Computed values

Formula	System	Method	Remark	Result
neutral K atom interacting with a neutral Sb atom in vacuum	spin-polarized (unrestricted), lowest state found	scalar-relativistic ωB97M-V	unlike r2SCAN's	net number of unpaired electrons at 0.25 Å 2
an isolated pair of neutral C and Al atoms	lowest electronic state found, spin-unrestricted	scalar-relativistic r²SCAN	-	net number of unpaired electrons at 0.7 Å 1; net number of unpaired electrons at 0.8 Å 1; net number of unpaired electrons at 0.9 Å 1; net number of unpaired electrons at 1 Å 1; net number of unpaired electrons at 1.1 Å 1; net number of unpaired electrons at 1.2 Å 1
neutral B atom interacting with a neutral Ge atom in vacuum	spin-polarized (unrestricted), lowest state found	scalar-relativistic r²SCAN	spin-contaminated, so the true ground state's may differ	net number of unpaired electrons at 1.5 Å 1
neutral Ir atom interacting with a neutral Au atom in vacuum	spin-polarized (unrestricted), lowest state found	scalar-relativistic r²SCAN	spin-contaminated, so the true ground state's may differ	net number of unpaired electrons at 0.6 Å 0.00; net number of unpaired electrons at 0.7 Å 0.00
neutral F atom interacting with a neutral Ru atom in vacuum	spin-polarized (unrestricted), lowest state found	scalar-relativistic r²SCAN	-	net number of unpaired electrons at 1.1 Å 1; net number of unpaired electrons at 1.2 Å 3; net number of unpaired electrons at 1.3 Å 3; net number of unpaired electrons at 1.4 Å 3; net number of unpaired electrons at 1.5 Å 3; net number of unpaired electrons at 1.6 Å 3
neutral I atom interacting with a neutral Hf atom in vacuum	spin-polarized (unrestricted), lowest state found	scalar-relativistic Hartree-Fock	unlike r2SCAN's	net number of unpaired electrons at 0.4 Å 3; net number of unpaired electrons at 1.3 Å 5
neutral Tc atom interacting with a neutral Tl atom in vacuum	spin-polarized (unrestricted), lowest state found	scalar-relativistic r²SCAN	spin-contaminated, so the true ground state's may differ	net number of unpaired electrons at 2.2 Å 4; net number of unpaired electrons at 2.4 Å 4
single gas-phase pair of neutral Co atoms	spin-polarized (unrestricted), lowest state found	scalar-relativistic Hartree-Fock	unlike r2SCAN's	net number of unpaired electrons at 0.3 Å 2; net number of unpaired electrons at 0.35 Å 4; net number of unpaired electrons at 1.3 Å 6; net number of unpaired electrons at 1.4 Å 6; net number of unpaired electrons at 1.5 Å 6; net number of unpaired electrons at 1.6 Å 6
neutral H atom interacting with a neutral La atom in vacuum	spin-polarized (unrestricted), lowest state found	scalar-relativistic MP2	less sure, as one determinant describes the pair poorly; unlike r2SCAN's	net number of unpaired electrons at 0.125 Å 0.00
an isolated pair of neutral Mg and Pt atoms	lowest electronic state found, spin-unrestricted	scalar-relativistic r²SCAN	-	net number of unpaired electrons at 1.5 Å 0.00; net number of unpaired electrons at 1.6 Å 0.00; net number of unpaired electrons at 1.8 Å 0.00; net number of unpaired electrons at 2 Å 0.00
neutral V atom interacting with a neutral In atom in vacuum	spin-polarized (unrestricted), lowest state found	scalar-relativistic ωB97M-V	unlike r2SCAN's	net number of unpaired electrons at 2.4 Å 4
neutral Ag atom interacting with a neutral La atom in vacuum	spin-polarized (unrestricted), lowest state found	scalar-relativistic CCSD(T)	unlike r2SCAN's	net number of unpaired electrons at 0.6 Å 4; net number of unpaired electrons at 2.2 Å 0.00; net number of unpaired electrons at 2.4 Å 0.00
neutral Rb atom interacting with a neutral Ta atom in vacuum	spin-polarized (unrestricted), lowest state found	scalar-relativistic r²SCAN	-	net number of unpaired electrons at 1.4 Å 4; net number of unpaired electrons at 1.5 Å 4; net number of unpaired electrons at 1.6 Å 4; net number of unpaired electrons at 1.8 Å 4; net number of unpaired electrons at 2 Å 4; net number of unpaired electrons at 2.2 Å 4
neutral Sr atom interacting with a neutral Rh atom in vacuum	spin-polarized (unrestricted), lowest state found	scalar-relativistic CCSD(T)	unlike r2SCAN's	net number of unpaired electrons at 0.45 Å 1
neutral La atom interacting with a neutral Ir atom in vacuum	spin-polarized (unrestricted), lowest state found	scalar-relativistic r²SCAN	-	net number of unpaired electrons at 1.5 Å 0.00; net number of unpaired electrons at 1.6 Å 0.00; net number of unpaired electrons at 1.8 Å 0.00; net number of unpaired electrons at 2 Å 0.00
neutral Na atom interacting with a neutral Nb atom in vacuum	spin-polarized (unrestricted), lowest state found	scalar-relativistic CCSD(T)	less sure, as one determinant describes the pair poorly; unlike r2SCAN's	net number of unpaired electrons at 2 Å 4; net number of unpaired electrons at 2.2 Å 4; net number of unpaired electrons at 2.4 Å 4
neutral C atom interacting with a neutral In atom in vacuum	spin-polarized (unrestricted), lowest state found	scalar-relativistic r²SCAN	-	net number of unpaired electrons at 0.15 Å 1; net number of unpaired electrons at 0.2 Å 1; net number of unpaired electrons at 0.25 Å 1; net number of unpaired electrons at 0.3 Å 1; net number of unpaired electrons at 0.35 Å 1; net number of unpaired electrons at 0.4 Å 1
neutral Sb atom interacting with a neutral Tl atom in vacuum	spin-polarized (unrestricted), lowest state found	scalar-relativistic CCSD(T)	unlike r2SCAN's	net number of unpaired electrons at 2.2 Å 0.00
neutral Br atom interacting with a neutral Ta atom in vacuum	spin-polarized (unrestricted), lowest state found	scalar-relativistic LDA	unlike r2SCAN's	net number of unpaired electrons at 0.4 Å 0.00; net number of unpaired electrons at 1.3 Å 2; net number of unpaired electrons at 1.4 Å 2; net number of unpaired electrons at 1.5 Å 2; net number of unpaired electrons at 1.6 Å 2; net number of unpaired electrons at 1.8 Å 2
neutral I atom interacting with a neutral Au atom in vacuum	spin-polarized (unrestricted), lowest state found	scalar-relativistic r²SCAN	-	net number of unpaired electrons at 1.8 Å 0.00; net number of unpaired electrons at 2 Å 0.00; net number of unpaired electrons at 2.2 Å 0.00; net number of unpaired electrons at 2.4 Å 0.00
neutral Rb atom interacting with a neutral Tc atom in vacuum	spin-polarized (unrestricted), lowest state found	scalar-relativistic r²SCAN	spin-contaminated, so the true ground state's may differ	net number of unpaired electrons at 0.3 Å 0.00; net number of unpaired electrons at 1.6 Å 0.00; net number of unpaired electrons at 1.8 Å 0.00
neutral Au atom interacting with a neutral Pb atom in vacuum	spin-polarized (unrestricted), lowest state found	scalar-relativistic Hartree-Fock	unlike r2SCAN's	net number of unpaired electrons at 1.6 Å 3
neutral Sc atom interacting with a neutral Cu atom in vacuum	spin-polarized (unrestricted), lowest state found	scalar-relativistic MP2	unlike r2SCAN's	net number of unpaired electrons at 1.8 Å 0.00; net number of unpaired electrons at 2 Å 0.00; net number of unpaired electrons at 2.2 Å 0.00
an isolated pair of neutral Fe and Hg atoms	lowest electronic state found, spin-unrestricted	scalar-relativistic PBE0	unlike r2SCAN's	net number of unpaired electrons at 1.5 Å 4
an isolated pair of neutral K and Te atoms	lowest electronic state found, spin-unrestricted	scalar-relativistic Hartree-Fock	unlike r2SCAN's	net number of unpaired electrons at 0.25 Å 3; net number of unpaired electrons at 0.4 Å 3; net number of unpaired electrons at 0.45 Å 3
neutral Ir atom interacting with a neutral Hg atom in vacuum	spin-polarized (unrestricted), lowest state found	scalar-relativistic LDA	unlike r2SCAN's	net number of unpaired electrons at 2.2 Å 1
neutral Y atom interacting with a neutral Pb atom in vacuum	spin-polarized (unrestricted), lowest state found	scalar-relativistic ωB97M-V	unlike r2SCAN's	net number of unpaired electrons at 2.6 Å 3
neutral Ti atom interacting with a neutral Rb atom in vacuum	spin-polarized (unrestricted), lowest state found	scalar-relativistic r²SCAN	-	net number of unpaired electrons at 0.25 Å 1; net number of unpaired electrons at 0.3 Å 3; net number of unpaired electrons at 0.4 Å 1; net number of unpaired electrons at 0.45 Å 1; net number of unpaired electrons at 0.5 Å 1; net number of unpaired electrons at 0.6 Å 1
neutral Li atom interacting with a neutral F atom in vacuum	spin-polarized (unrestricted), lowest state found	scalar-relativistic r²SCAN	-	net number of unpaired electrons at 0.4 Å 0.00; net number of unpaired electrons at 0.45 Å 0.00; net number of unpaired electrons at 0.5 Å 0.00; net number of unpaired electrons at 0.6 Å 0.00; net number of unpaired electrons at 0.7 Å 0.00; net number of unpaired electrons at 0.8 Å 0.00
neutral Ne atom interacting with a neutral Fe atom in vacuum	spin-polarized (unrestricted), lowest state found	scalar-relativistic MP2	unlike r2SCAN's	net number of unpaired electrons at 0.25 Å 0.00
neutral Rb atom interacting with a neutral Tl atom in vacuum	spin-polarized (unrestricted), lowest state found	scalar-relativistic r²SCAN	-	net number of unpaired electrons at 2.4 Å 2; net number of unpaired electrons at 2.6 Å 2; net number of unpaired electrons at 2.8 Å 2; net number of unpaired electrons at 3 Å 2
neutral B atom interacting with a neutral Zr atom in vacuum	spin-polarized (unrestricted), lowest state found	scalar-relativistic r²SCAN	-	net number of unpaired electrons at 1.5 Å 1; net number of unpaired electrons at 1.6 Å 1; net number of unpaired electrons at 1.8 Å 3